DFT results

C₁₆H₁₆O₇ in Fdd2 | r2SCAN+rVV10 | electron density of states mass: 4.1 m_e | effective density of conduction states at 300 K: 2.1e+20 per cm³ | distance to the next conduction band: 0.00 eV | hole mass: 14 m_e | hole density of states mass: 8.1 m_e | effective density of valence states at 300 K: 5.8e+20 per cm³
FeMg₂MoO₆ in P1 | r2SCAN+U | electron density of states mass: 5.2 m_e | effective density of conduction states at 300 K: 2.9e+20 per cm³ | distance to the next conduction band of its spin: 0.06 eV | hole mass: 11 m_e | hole density of states mass: 15 m_e | effective density of valence states at 300 K: 1.5e+21 per cm³
CrCuO₈W₂ in C2/c | r2SCAN+U | electron density of states mass: 5.4 m_e | effective density of conduction states at 300 K: 3.2e+20 per cm³ | distance to the next conduction band of its spin: 0.10 eV | hole mass: 5.6 m_e | hole density of states mass: 8.3 m_e | effective density of valence states at 300 K: 6e+20 per cm³
AlCa₂GeP in P2₁/m | DFT-r2SCAN | electron density of states mass: 0.39 m_e | effective density of conduction states at 300 K: 6e+18 per cm³ | distance to the next conduction band: 0.96 eV | hole mass: 0.28 m_e | hole density of states mass: 0.62 m_e | effective density of valence states at 300 K: 1.2e+19 per cm³
O₆RuSrTe in P312 | DFT-r2SCAN | electron density of states mass: 22 m_e | effective density of conduction states at 300 K: 2.6e+21 per cm³ | distance to the next conduction band of its spin: 0.10 eV | hole mass: 2.5 m_e | hole density of states mass: 4.9 m_e | effective density of valence states at 300 K: 2.7e+20 per cm³
Ag₃CrFO₄ in P4̄3m | DFT-r2SCAN | electron density of states mass: 4.3 m_e | effective density of conduction states at 300 K: 2.2e+20 per cm³ | distance to the next conduction band: 0.00 eV | hole mass: 1.4 m_e | hole density of states mass: 3.1 m_e | effective density of valence states at 300 K: 1.4e+20 per cm³
MgO₅SiTi in Cc | DFT-r2SCAN | electron density of states mass: 4.2 m_e | effective density of conduction states at 300 K: 2.1e+20 per cm³ | distance to the next conduction band: 0.08 eV | hole mass: 5.0 m_e | hole density of states mass: 11 m_e | effective density of valence states at 300 K: 9e+20 per cm³
C₆H₄MoN₆O₈Zn₂ in I4̄2m | r2SCAN+rVV10 | electron density of states mass: 7.9 m_e | effective density of conduction states at 300 K: 5.6e+20 per cm³ | distance to the next conduction band: 0.05 eV | hole mass: 27 m_e | hole density of states mass: 12 m_e | effective density of valence states at 300 K: 9.8e+20 per cm³
barium hexafluorostannate in Cmme | DFT-r2SCAN | electron density of states mass: 0.70 m_e | effective density of conduction states at 300 K: 1.5e+19 per cm³ | distance to the next conduction band: 1.52 eV | hole mass: 9.8 m_e | hole density of states mass: 12 m_e | effective density of valence states at 300 K: 9.9e+20 per cm³
AlGaHgSe₂Te₂ in C2 | r2SCAN+rVV10 | electron density of states mass: 0.19 m_e | effective density of conduction states at 300 K: 2.1e+18 per cm³ | distance to the next conduction band: 1.77 eV | hole mass: 0.42 m_e | hole density of states mass: 0.58 m_e | effective density of valence states at 300 K: 1.1e+19 per cm³
H₃K₅O₁₄S₅ in C2/m | DFT-r2SCAN | electron density of states mass: 6.4 m_e | effective density of conduction states at 300 K: 4.1e+20 per cm³ | distance to the next conduction band: 0.03 eV | hole density of states mass: 19 m_e | effective density of valence states at 300 K: 2.1e+21 per cm³ | distance to the next valence band: 0.00 eV
BaCdOPo in P6₃mc | r2SCAN+rVV10 | electron density of states mass: 0.15 m_e | effective density of conduction states at 300 K: 1.4e+18 per cm³ | distance to the next conduction band: 0.67 eV | hole mass: 0.70 m_e | hole density of states mass: 1.6 m_e | effective density of valence states at 300 K: 4.9e+19 per cm³
C₂H₈N₂O₇V₂Zn₂ in P2₁ | r2SCAN+U+rVV10 | electron density of states mass: 16 m_e | effective density of conduction states at 300 K: 1.6e+21 per cm³ | distance to the next conduction band: 0.00 eV | hole mass: 11 m_e | hole density of states mass: 8.4 m_e | effective density of valence states at 300 K: 6.1e+20 per cm³
BiOS₂Sb in P4/nmm | r2SCAN+rVV10 | electron density of states mass: 1.3 m_e | effective density of conduction states at 300 K: 3.8e+19 per cm³ | distance to the next conduction band: 0.00 eV | hole mass: 0.065 m_e | hole density of states mass: 0.53 m_e | effective density of valence states at 300 K: 9.7e+18 per cm³
Cl₄CuLiMn in Imma | r2SCAN+U | electron density of states mass: 1.1 m_e | effective density of conduction states at 300 K: 2.7e+19 per cm³ | distance to the next conduction band of its spin: 0.30 eV | hole mass: 7.6 m_e | hole density of states mass: 6.2 m_e | effective density of valence states at 300 K: 3.8e+20 per cm³
Cl₆LiRb₂Sb in Fm3̄m | r2SCAN+rVV10 | electron density of states mass: 2.3 m_e | effective density of conduction states at 300 K: 8.9e+19 per cm³ | distance to the next conduction band: 0.38 eV | hole mass: 1.3 m_e | hole density of states mass: 4.4 m_e | effective density of valence states at 300 K: 2.3e+20 per cm³